Calculated properties

## CaAg5F8 [I-4], Cu(Ag) (4-fold site), 1/10 substitution
r²SCAN results
density of states within about 0.4 eV of the Fermi energy: 0.239 states/eV per atom
spin polarization near the Fermi level: 0.47 %
net spin magnetisation per cell: 0.999 Bohr magnetons
largest local spin magnetic moment μ_spin: 0.719 Bohr magnetons

## Rb2KPdF6 [I4/m]
r²SCAN results
density of states within about 0.4 eV of the Fermi energy: 0.285 states/eV per atom

## Zr4GaC3 [P6_3/mmc], neutral Va(Zr) (3-fold site), supercell size: 48 atoms
HISS results
density of states within about 0.4 eV of the Fermi energy: 0.182 states/eV per atom

## Ta4GaGeC2 [P-6m2], substitutional vanadium impurity at the Ta site (site 2 of 2), 1/16 substitution
r²SCAN+rVV10 results
density of states within about 0.4 eV of the Fermi energy: 0.389 states/eV per atom

## MgPt3Ga3 [R-3]
HSE results
density of states within about 0.4 eV of the Fermi energy: 0.216 states/eV per atom

## CrNi8 [I4/mmm], Zn(Ni) (next to 1 Cr and 11 Ni), 1/24 substitution
r²SCAN results
density of states within about 0.4 eV of the Fermi energy: 1.194 states/eV per atom
spin polarization near the Fermi level: -18.56 %
largest local spin magnetic moment μ_spin: 2.612 Bohr magnetons

## Hf2ZnC [R-3m], neutral Va(Zn), supercell size: 28 atoms
GGA-PBEsol results
density of states within about 0.4 eV of the Fermi energy: 0.427 states/eV per atom

## G-phase MnAl12, Au(Al), x_Au = 4.17%
SCAN+rVV10 results
density of states within about 0.4 eV of the Fermi energy: 0.318 states/eV per atom

## TaNbC2 [P-6m2], B substituting for C (next to 3 Nb and 2 Ta), 1 in 16
GGA-PBEsol results
remark: doubtful
density of states within about 0.4 eV of the Fermi energy: 0.376 states/eV per atom

## Sr3Ni [P6_322]
vdW-DF3-opt1 results
remark: doubtful: the average over energy may be far from the value at the Fermi level itself, and can even change the other way
density of states within about 0.4 eV of the Fermi energy: 0.646 states/eV per atom

## Ta4Nb4CN3 [P3m1], neutral O(i), supercell size: 48 atoms
r²SCAN results
density of states within about 0.4 eV of the Fermi energy: 0.402 states/eV per atom

## PdAu2Al6 [C2/m], neutral Va(Al) (next to 6 Al, 2 Au and 2 Pd), supercell size: 45 atoms
GGA-PBEsol results
density of states within about 0.4 eV of the Fermi energy: 0.344 states/eV per atom

## MgInAl [I4mm], neutral In(Mg), supercell size: 27 atoms
MN15-L results
density of states within about 0.4 eV of the Fermi energy: 0.440 states/eV per atom

## K2PdNiH6 [P-3m1], Cu substituting for Ni, 1 in 6
r²SCAN results
density of states within about 0.4 eV of the Fermi energy: 0.100 states/eV per atom

## Sr2Ca2La4In7Sn [Cm], near pair
r²SCAN results
density of states within about 0.4 eV of the Fermi energy: 0.598 states/eV per atom
pair association energy (negative favors association): 0.066 eV

## NbAuAl [I4mm], neutral Va(Al), supercell size: 27 atoms
TM results
density of states within about 0.4 eV of the Fermi energy: 0.473 states/eV per atom

## Ag5BiTe6 [C2/m]
HSE results
density of states within about 0.4 eV of the Fermi energy: 0.459 states/eV per atom

## Mg7In2Ga2 [C2/m]
MS0 results
density of states within about 0.4 eV of the Fermi energy: 0.344 states/eV per atom

## Sc2Hf2N3 [P-1], neutral Va(Hf), supercell size: 28 atoms
r²SCAN results
density of states within about 0.4 eV of the Fermi energy: 0.322 states/eV per atom

## YB6 (yttrium hexaboride) [Pm-3m], P(B), 1/48 substitution
DFT-LDA results
density of states within about 0.4 eV of the Fermi energy: 0.139 states/eV per atom

## BaMg11Zn [P-1], neutral Mg vacancy (next to 2 Ba, 9 Mg and 1 Zn), 26-atom cell
HSE results
density of states within about 0.4 eV of the Fermi energy: 0.421 states/eV per atom

## HfTi3N [Pmn2_1], neutral Hf(i), supercell size: 30 atoms
r²SCAN+SOC results
density of states within about 0.4 eV of the Fermi energy: 0.719 states/eV per atom

## CaIrO3 (calcium iridate) [P6_322]
AM05 results
density of states within about 0.4 eV of the Fermi energy: 0.466 states/eV per atom

## A15 Ti3Ir, Mg(Ir), 1/8 substitution
GGA-PBEsol results
density of states within about 0.4 eV of the Fermi energy: 1.332 states/eV per atom

## delta′-Ti2N [I41/amd]
LAK results
density of states within about 0.4 eV of the Fermi energy: 0.476 states/eV per atom

## Cu3Sn [P6_3/mmc], Mo(Sn), 1/6 substitution
r²SCAN+rVV10 results
density of states within about 0.4 eV of the Fermi energy: 0.371 states/eV per atom

## HfW2MoSi8 [Fmmm], Al(Si) (next to 1 Mo, 5 Si and 4 W), 1/16 substitution
r²SCAN results
density of states within about 0.4 eV of the Fermi energy: 0.293 states/eV per atom

## BaCuCrAs2 [I-4m2]
r²SCAN results
density of states within about 0.4 eV of the Fermi energy: 0.382 states/eV per atom
spin polarization near the Fermi level: 95.33 %
largest local spin magnetic moment μ_spin: 3.217 Bohr magnetons

## YAu2Si2 [I4/mmm]
r²SCAN results
density of states within about 0.4 eV of the Fermi energy: 0.234 states/eV per atom

## CaZn [Cmcm], neutral He(i), supercell size: 24 atoms
GGA-PBEsol results
density of states within about 0.4 eV of the Fermi energy: 0.750 states/eV per atom

## Sc4InBiN2 [Amm2]
r²SCAN results
density of states within about 0.4 eV of the Fermi energy: 0.460 states/eV per atom

## Sc4Pd2AgIn [R-3m]
GGA-PBEsol results
density of states within about 0.4 eV of the Fermi energy: 0.825 states/eV per atom